## non-crystalline InGaZnO4, O atom (bonded to 2 In and 2 Zn; 3.37 Å from the defect) at an O vacancy (charge +2; the missing O was bonded to 2 In and 1 Zn; nearest metals Zn at 2.0 Å, In at 2.1 Å, In at 2.3 Å, Zn at 2.7 Å and Zn at 3.1 Å)
DFT-r2SCAN results
remark: not checked against measurements; a learned potential made the glass; without the cell's charged background, about 0.2 eV higher per unit of positive charge; with the core hole its sign may differ
O 1s binding energy shift in the initial-state approximation, relative to the O mean in the pristine film: 0.95 eV
ΔEB(O 1s, initial state) with respect to the same site in the defect-free cell: 0.36 eV